Computed values

Co₂PtTe₄ (I4₁/amd) was studied in HSE06, where its mean density of states in a window of roughly ±0.4 eV centred on EF equals 0.305 states/eV per atom.